Computed values

formula & space group & theory & net moment [μB/atom] \\
\hline
KTiTaO$_5$ & #62 & r2SCANh & 0.0 \\
Sn$_4$SbTe$_3$ & #139 & optB86b-vdW & 0.0 \\